compound; space group; lab value; theory; remark; result
LaCoSn; Pnma; -; r²SCAN; -; "largest atomic moment 1.69 μB; magnetisation 0.00 T; size of the spin polarisation at Fermi level 0.0 %; lead of parallel spins over the best other order -62 meV per magnetic atom"
Ac4Cu3IrO12; C2/m; -; r²SCAN; -; "largest atomic moment 0.69 μB; magnetisation 0.00 T; size of the spin polarisation at Fermi level 0.0 %"
Tl2NiPdF6; Fm-3m; -; PBE; -; "largest atomic moment 1.42 μB; magnetisation 0.00 T"
PaUO₅; Ima2; -; r2SCAN+rVV10; -; "largest atomic moment 0.90 μB; magnetisation 0.00 T; lead of parallel spins over the best other order -3 meV per magnetic atom"
TlReOCl₄; C2/m; -; r2SCAN+rVV10; -; "largest atomic moment 0.69 μB; magnetisation 0.00 T; lead of parallel spins over the best other order -29 meV per magnetic atom"
ThIn; I41/amd; -; r²SCAN; -; "largest atomic moment 0.11 μB; magnetisation 0.06 T; size of the spin polarisation at Fermi level 6 %; lead of parallel spins over the best other order 15 meV per magnetic atom"
SrPbFeOsO₆; P1; -; r²SCAN; -; "largest atomic moment 3.82 μB; magnetisation 0.00 T"
Ba₃Gd₂Th₅As₁₀; R3̄m; -; r2SCAN+rVV10; the magnetic order is undecided; "largest atomic moment 7.05 μB; magnetisation 0.28 T; size of the spin polarisation at Fermi level 1 %; lead of parallel spins over the best other order 0.0 meV per magnetic atom"
Ag3Ni2F7; C2/m; -; r2SCAN+U; the magnetic order is undecided; "largest atomic moment 1.73 μB; magnetisation 0.28 T; lead of parallel spins over the best other order 0.0 meV per magnetic atom"
Li₆CuFe₂O₁₀; P1̄; -; r2SCAN+U; -; "largest atomic moment 1.96 μB; magnetisation 0.27 T; lead of parallel spins over the best other order 1 meV per magnetic atom"
LiTiO₂; Fd3̄m; -; r²SCAN; -; "largest atomic moment 0.57 μB; magnetisation 0.04 T; size of the spin polarisation at Fermi level 14 %; lead of parallel spins over the best other order -8 meV per magnetic atom"
Zr5MnSn3; P63/mcm; -; r²SCAN; -; "largest atomic moment 3.94 μB; magnetisation 0.00 T; size of the spin polarisation at Fermi level 0.0 %; lead of parallel spins over the best other order -11 meV per magnetic atom"
GdScRu₆C₂; Fm3̄m; -; r²SCAN; -; "largest atomic moment 7.01 μB; magnetisation 0.59 T; size of the spin polarisation at Fermi level 5 %; lead of parallel spins over the best other order 2 meV per magnetic atom"
Sr₂CuMnO₅; Pmmm; -; r2SCAN+U; -; "largest atomic moment 2.60 μB; magnetisation 0.00 T; size of the spin polarisation at Fermi level 0.0 %; lead of parallel spins over the best other order -48 meV per magnetic atom"
chalcopyrite MnSiP₂; -; -; PBE; -; "largest atomic moment 3.50 μB; magnetisation 0.00 T; lead of parallel spins over the best other order -341 meV per magnetic atom"
GdGaI; P3̄m1; -; r2SCAN+rVV10; -; "largest atomic moment 7.11 μB; magnetisation 0.00 T; size of the spin polarisation at Fermi level 0.0 %; lead of parallel spins over the best other order -13 meV per magnetic atom"
perovskite MnVO₃; Pnma; -; r²SCAN; -; "largest atomic moment 3.90 μB; magnetisation 0.00 T; lead of parallel spins over the best other order -1 meV per magnetic atom"
MgFe₂Mo₂O₈Cl₂; C2/m; -; r2SCAN+U; -; "largest atomic moment 3.40 μB; magnetisation 0.00 T; lead of parallel spins over the best other order -17 meV per magnetic atom"
SrLaMo₂O₆; Imm2; -; r²SCAN; -; "largest atomic moment 1.16 μB; magnetisation 0.00 T; size of the spin polarisation at Fermi level 0.0 %; lead of parallel spins over the best other order -154 meV per magnetic atom"
CaMn₂PdO₆; Cmmm; -; r2SCAN+U; -; "largest atomic moment 2.73 μB; magnetisation 0.00 T; lead of parallel spins over the best other order -1 meV per magnetic atom"
RuCl₂F₂; R3̄; -; PBE; -; "largest atomic moment 1.03 μB; magnetisation 0.00 T; lead of parallel spins over the best other order -7 meV per magnetic atom"
MnCrI₅; C2/m; -; r2SCAN+U; -; "largest atomic moment 4.60 μB; magnetisation 0.36 T; lead of parallel spins over the best other order 1 meV per magnetic atom"
RbVSe2; P-1; -; r2SCAN+rVV10; -; "largest atomic moment 1.47 μB; magnetisation 0.00 T; lead of parallel spins over the best other order -30 meV per magnetic atom"
Eu₂Y₃P₄; R3̄m; -; r²SCAN; the magnetic order is undecided; "largest atomic moment 6.79 μB; magnetisation 0.73 T; size of the spin polarisation at Fermi level 82 %; lead of parallel spins over the best other order 0.0 meV per magnetic atom"
Cs₃RuO₄; Imm2; -; r2SCAN+rVV10; -; "largest atomic moment 0.44 μB; magnetisation 0.00 T; lead of parallel spins over the best other order -1 meV per magnetic atom"
Sr2GaTcO6; P4/mmm; -; r²SCAN; -; "largest atomic moment 1.06 μB; magnetisation 0.19 T; size of the spin polarisation at Fermi level 100 %; lead of parallel spins over the best other order 20 meV per magnetic atom"
MgFe2AsN; Cmcm; -; r²SCAN; -; "largest atomic moment 2.32 μB; magnetisation 0.00 T; size of the spin polarisation at Fermi level 0.0 %; lead of parallel spins over the best other order -266.7 meV per magnetic atom"
Mg3Cr2Tc3O12; R3; -; r2SCAN+U; -; "largest atomic moment 2.43 μB; magnetisation 0.00 T; lead of parallel spins over the best other order -89 meV per magnetic atom"
Co5H; I4/m; -; r²SCAN; -; "largest atomic moment 1.83 μB; magnetisation 1.86 T; size of the spin polarisation at Fermi level 66 %; lead of parallel spins over the best other order 237 meV per magnetic atom"
LuCo₄B; P6/mmm; saturation moment per atom = 0.357 μB; r²SCAN; -; "largest atomic moment 1.96 μB; magnetisation 0.78 T; size of the spin polarisation at Fermi level 53 %; lead of parallel spins over the best other order 3 meV per magnetic atom"
NaCoMnO₄; Imma; -; PBE; -; "largest atomic moment 2.46 μB; magnetisation 0.00 T; lead of parallel spins over the best other order -7 meV per magnetic atom"
CuMnOF₂; C2; -; r2SCAN+rVV10; -; "largest atomic moment 3.96 μB; magnetisation 0.75 T; lead of parallel spins over the best other order 25 meV per magnetic atom"